First-principles data

Formula  Space group  System  Method  Remark  net magnetic moment μ [μB per atom]  expt.
Cu₂ZrY  Fm3̄m, no. 225  -  rev-vdW-DF2  doubtful  0.00  -
RhNiCu  P3m1  -  WC  -  0.36  -
CdFe₂Y₃  P4/mmm, no. 123  at the lattice parameters of Y₃Fe₂Zn  TASK  -  0.62  -
Ni₂Pt₇  P3̄1m, no. 162  +2.4% (112̄0) biaxial strain  HSE06  -  0.57  -
LiLu2RuO6  P21/c  -  LAK  -  0.30  -
rhombohedral LaFeO3  R-3c  -  r²SCAN+rVV10  -  0.97  LaFeO3 (orthorhombic perovskite, Pnma): saturation moment per atom = 0.0088 μB (single crystal, in a saturating field, weak ferromagnetic moment of canted antiferromagnet)
D03 AlFe₃  -  -  AM05  -  1.46  saturation moment per atom = 1.3 μB
CaFeO4  I-4  on the lattice of CaRuO4  PBEsol+SOC  -  0.00  -
ZnNi2V2O8  Cmce  -  r²SCAN  -  0.31  -
MnAgO₂  C2/m, no. 12  +1% (100) biaxial strain  mBEEF  not the ground state  1.00  -
SnPdPr  P6̄2m, no. 189  -  PBEsol+U+SOC  -  0.69  -
In2Ga2TiN5  R3m  -  TASK  -  0.09  -
Al₂MnS₂Se₂  P1, no. 1  -  PBEsol+SOC  -  0.71  -
WFe₃V₄  Im3̄m, no. 229  -  PBEsol  -  0.19  -
Cr₂CSn  P6₃/mmc, no. 194  at the lattice parameters of V₂CSn  r²SCAN  -  1.24  -
NiCoNbSi₂  F222, no. 22  -  r²SCAN  -  0.21  -
FeAuI₄  I4̄, no. 82  -  PBEsol  not the ground state  0.81  -
Ga₃Co₂Mn  P4/mmm, no. 123  -2.4% (110) biaxial strain  r²SCAN+rVV10  -  0.42  -
VTe₂  P6₃mc, no. 186  -  LDA  -  0.00  -
NiMn  P4/mmm, no. 123  at the lattice parameters of MnCu  rMS-RPBEl  -  0.00  -
gamma′-Co₄N  -  -  WC  -  1.24  -
AlTi₄  I4/m, no. 87  at the lattice parameters of Zr₄Al  r²SCAN  -  0.43  -
Cu₃WTi₄  P4/mmm, no. 123  at the lattice parameters of Ti₄WZn₃  r²SCAN  -  0.29  -
Fe₃Co₂  C2/m, no. 12  -  HSE06  -  2.53  -
CuF₂  Cmce, no. 64  -  HSE03  -  0.33  -
Mo₃VS₂Se₆  P3m1, no. 156  -  HSE06+D3(BJ)  -  0.08  -
Fe₅SiAs  P4/mmm, no. 123  -  PBEsol  -  1.27  -
MoRb₂OBr₅  I4mm, no. 107  -  DD-PBE0  -  0.11  -
Fe₂CaSi₂  I4/mmm, no. 139  uniaxial [100] strain of +1%  LDA  -  0.53  -
AuNi  P4/nmm, no. 129  pressure: 6 GPa  r²SCAN  -  0.31  -
Fe₈Pd  I4/mmm, no. 139  -  optB88-vdW  -  2.30  -
CoAuAg2  R3m  -  r²SCAN  -  0.51  -